Formula, System, Theory, Shortest O-W bond length between adsorbate and surface [Å]
"Si(OEt)4 adsorbed on W(110), with half a layer of O in threefold hollows (2×1)", "coverage 0.88 × 10¹⁴ cm⁻², molecular state", rev-vdW-DF2, 2.60